Calculated properties

Within r2SCAN, cubic Co4SnZr3 [No. 229] is found to have a net magnetic moment of 0.51 μB/atom. Within r2SCAN, hexagonal AuZnZr [No. 194] is found to have a net magnetic moment of 0.00 μB/atom. hexagonal In2Ni3Pb [No. 191] was studied in r2SCAN, where its net magnetic moment equals 0.00 μB/atom. Within r2SCAN, triclinic IrLiNa3O4 [No. 2] is found to have a net magnetic moment of 0.00 μB/atom. hexagonal CoH [No. 194] was studied in PBE, where its net magnetic moment equals 0.65 μB/atom. Ca2BN2(N3) [R-3m] was studied in HSE06, where its net magnetic moment equals 0.00 μB/atom. Within r2SCAN, trigonal Ba2FeO6Sb [No. 156] (remark: the magnetic order is undecided) is found to have a net magnetic moment of 0.17 μB/atom. graţianite (Bi2MnS4) was studied in r2SCAN, where its net magnetic moment equals 0.00 μB/atom. triclinic GeO2 [No. 1] was studied in PBE, where its net magnetic moment equals 0.00 μB/atom. orthorhombic GeNbSn4Th3 [No. 63] was studied in r2SCAN, where its net magnetic moment equals 0.00 μB/atom. Within r2SCAN, monoclinic Be2N2Zn [No. 10] is found to have a net magnetic moment of 0.00 μB/atom. Within HSEsol, tetragonal AgBiBr6Cs2 [No. 123] is found to have a net magnetic moment of 0.00 μB/atom. Within r2SCAN, tetragonal Ag2F4Li [No. 121] is found to have a net magnetic moment of 0.00 μB/atom. Within r2SCAN, trigonal Hg5Te3 [No. 156] is found to have a net magnetic moment of 0.00 μB/atom. Within r2SCAN, Ba3SrPa2O9 [P-3m1] is found to have a net magnetic moment of 0.00 μB/atom. Within r2SCAN, orthorhombic LiNaNiP2 [No. 63] is found to have a net magnetic moment of 0.00 μB/atom. Within PBE, tetragonal AuMn [No. 123] is found to have a net magnetic moment of 0.00 μB/atom. ZrTiO4 [I41/amd] was studied in PBE, where its net magnetic moment equals 0.00 μB/atom. orthorhombic CsO6TaW [No. 74] was studied in r2SCAN, where its net magnetic moment equals 0.00 μB/atom. MnSO4 [Fdd2] was studied in r2SCAN+U, where its net magnetic moment equals 0.00 μB/atom. Within PBE, Ca2MnO3Br [Cmcm] is found to have a net magnetic moment of 0.00 μB/atom. Within r2SCAN+rVV10, trigonal Be3CrHO5 [No. 164] is found to have a net magnetic moment of 0.00 μB/atom. Within r2SCAN, cubic AlFeSc2 [No. 225] is found to have a net magnetic moment of 0.00 μB/atom. Within PBEsol, orthorhombic H6PtSr2 [No. 64] is found to have a net magnetic moment of 0.00 μB/atom.